Simulation summary

formula	symmetry	case	method	thermopower at 600 K for electron doping of 10²¹ cm⁻³ in the DOS scattering model [uV/K]	S (p-type, 10²¹ cm⁻³, 600 K, 1/τ ∝ DOS) [uV/K]
delafossite AlCuO<sub>2</sub>	#166	temperature: 600, doping: 21	scattering in proportion to the density of states in r2SCAN with spin-orbit coupling	-14	322
TiO2	R-3	temperature: 600, bands: hse06, doping: 21	Boltzmann transport with scattering in proportion to the density of states (r2SCAN's bands fitted to HSE06's, with spin-orbit coupling)	-65	201
tetragonal Sc<sub>3</sub>Cu<sub>4</sub>LuO<sub>4</sub>Se<sub>4</sub>	#99	temperature: 600, bands: hse06, doping: 21	Boltzmann transport with scattering in proportion to the density of states (r2SCAN's bands fitted to HSE06's, with spin-orbit coupling)	-69	92
full-Heusler TiFe<sub>2</sub>Ge	-	temperature: 600, bands: hse06, doping: 21	Boltzmann transport with scattering in proportion to the density of states (r2SCAN's bands fitted to HSE06's, with spin-orbit coupling)	-268	38
orthorhombic P<sub>4</sub>Se<sub>3</sub>	#62	-	Boltzmann transport with scattering in proportion to the density of states (r2SCAN's bands fitted to HSE06's, with spin-orbit coupling)	-23	32
orthorhombic Ta<sub>2</sub>TiSbTe<sub>6</sub>	#42	temperature: 600, bands: hse06, doping: 21	Boltzmann transport with scattering in proportion to the density of states (r2SCAN's bands fitted to HSE06's, with spin-orbit coupling)	-33	61
rhombohedral PtI<sub>2</sub>	#148	temperature: 600, bands: hse06, doping: 21	Boltzmann transport with scattering in proportion to the density of states (r2SCAN's bands fitted to HSE06's, with spin-orbit coupling)	15	181
monoclinic Ni<sub>3</sub>Co<sub>2</sub>Ti<sub>4</sub>ScLi<sub>3</sub>Ge<sub>5</sub>	#5	temperature: 600, bands: hse06, doping: 21	Boltzmann transport with scattering in proportion to the density of states (r2SCAN's bands fitted to HSE06's, with spin-orbit coupling)	-77	119
cubic AuCs<sub>2</sub>Cl	#225	temperature: 600, bands: hse06, doping: 21	Boltzmann transport with scattering in proportion to the density of states (r2SCAN's bands fitted to HSE06's, with spin-orbit coupling)	-43	312
orthorhombic PtO<sub>2</sub>	#64	temperature: 600, bands: hse06, doping: 21	Boltzmann transport with scattering in proportion to the density of states (r2SCAN's bands fitted to HSE06's, with spin-orbit coupling)	-111	289
orthorhombic PbBa<sub>3</sub>Te<sub>4</sub>	#47	temperature: 600, bands: hse06, doping: 21	Boltzmann transport with scattering in proportion to the density of states (r2SCAN's bands fitted to HSE06's, with spin-orbit coupling)	-42	47
monoclinic Fe<sub>5</sub>W<sub>2</sub>Ta<sub>3</sub>Li<sub>3</sub>Ge<sub>5</sub>	#5	-	Boltzmann transport with scattering in proportion to the density of states (r2SCAN's bands fitted to HSE06's, with spin-orbit coupling)	22	91